DFT-PBEsol run on DyHO2 (P21/m), on the lattice of SmHO2 finished: average nearest-neighbor distance = 1.634 angstrom, ⟨d⟩ from the Dy site to its 7 NNs = 2.372 angstrom
DFT-PBEsol run on Co4FeMn2Ni5 (Pmm2, orthorhombic), +3% biaxial strain in the (001) plane, other dimensions held finished: average nearest-neighbor distance = 2.475 angstrom, d_min(Ni–first shell) = 2.471 angstrom, distance from Ni to its farthest first-shell neighbor = 2.549 angstrom
DFT-r2SCAN run on CrMnO8Sb2 (Cmmm, orthorhombic), +2.25% shear strain between [010] and [100] finished: average nearest-neighbor distance = 1.974 angstrom, d_min(Sb–first shell) = 1.973 angstrom, distance from Sb to its farthest first-shell neighbor = 2.016 angstrom
DFT-HSE06 run on WZ InP, +2.25% shear strain between [0001] and [1-100] finished: average nearest-neighbor distance = 2.548 angstrom, d_min(P–first shell) = 2.547 angstrom, distance from P to its farthest first-shell neighbor = 2.560 angstrom
DFT-r2SCAN run on BaCa2Al (Cmcm), on the lattice of BaCa2Sn finished: average nearest-neighbor distance = 3.354 angstrom, ⟨d⟩ from the Al site to its 6 NNs = 3.237 angstrom
DFT-HSE06 run on InGa4P2As3 (Imm2), -3% uniaxial strain along [010], other dimensions held finished: average nearest-neighbor distance = 2.391 angstrom, d_min(As–first shell) = 2.412 angstrom, distance from As to its farthest first-shell neighbor = 2.574 angstrom
DFT-r2SCAN run on Rh3Zn (Imm2, orthorhombic), +1.5% biaxial strain in the (100) plane, other dimensions held finished: average nearest-neighbor distance = 2.660 angstrom, d_min(Zn–first shell) = 2.657 angstrom, distance from Zn to its farthest first-shell neighbor = 2.764 angstrom
DFT-r2SCAN run on CaMgSb (I4/mmm, tetragonal), -3% uniaxial strain along [001], other dimensions held finished: average nearest-neighbor distance = 3.075 angstrom, d_min(Sb–first shell) = 3.044 angstrom, distance from Sb to its farthest first-shell neighbor = 3.202 angstrom
DFT-r2SCAN run on AgPdY2 (Fm-3m, cubic), on the lattice of Sc2PdAg finished: average nearest-neighbor distance = 2.906 angstrom, ⟨d⟩ from the Y site to its 8 NNs = 2.906 angstrom
DFT-PBEsol run on AlCdZr2 (P4/mmm, tetragonal), on the lattice of Zr2ZnAl finished: average nearest-neighbor distance = 2.896 angstrom, ⟨d⟩ from the Cd site to its 12 NNs = 3.006 angstrom
r²SCAN+D3(BJ) run on S6Se4Sn3V2 (P3m1, trigonal), +3% uniaxial strain along [11-20], other dimensions held finished: average nearest-neighbor distance = 2.488 angstrom, d_min(Se–first shell) = 2.538 angstrom, distance from Se to its farthest first-shell neighbor = 2.692 angstrom
HSE06+D3 run on Ca2Cl6Pb (P-31m, trigonal), +1.5% biaxial strain in the (0001) plane, other dimensions held finished: average nearest-neighbor distance = 2.791 angstrom, d_min(Ca–first shell) = 2.776 angstrom, distance from Ca to its farthest first-shell neighbor = 2.776 angstrom
DFT-r2SCAN run on Mg4O7Zn3 (R3m, rhombohedral), -4.5% biaxial strain in the (11-20) plane, other dimensions held finished: average nearest-neighbor distance = 2.014 angstrom, d_min(O–first shell) = 2.001 angstrom, distance from O to its farthest first-shell neighbor = 2.096 angstrom
DFT-PBEsol run on BaBi2Pd (Cmcm, orthorhombic), on the lattice of BaNiBi2 finished: average nearest-neighbor distance = 2.884 angstrom, ⟨d⟩ from the Pd site to its 5 NNs = 2.707 angstrom
r²SCAN+rVV10 run on PtVMoS6 (Cm), on the lattice of PtVMoSe6 finished: average nearest-neighbor distance = 2.384 angstrom, ⟨d⟩ from the S site to its 3 NNs = 2.428 angstrom
DFT-HSE06 run on Al3AuIn2Se8 (P-4, tetragonal), on the lattice of AgAl3In2Se8 finished: average nearest-neighbor distance = 2.430 angstrom, ⟨d⟩ from the Au site to its 4 NNs = 2.635 angstrom